{"compound": "CoAsS", "space_group": "Pmn2₁", "method": "HISS", "calculated smallest direct gap [eV]": 2.106}
{"compound": "PbCdZn₂Se₄", "space_group": "I-4", "system": "(100) surface, film thickness 9.2 Å", "method": "HISS", "calculated smallest direct gap [eV]": 3.184}
{"compound": "Al₃B₂P₄As", "space_group": "Cm", "method": "HSE", "calculated smallest direct gap [eV]": 1.390}
{"compound": "ScTeI", "space_group": "P3m1", "system": "sheet, 4 layers", "method": "HSE06+D3(BJ)", "remark": "doubtful: the gap is so narrow that the bands may be crossed or inverted", "calculated smallest direct gap [eV]": 0.666}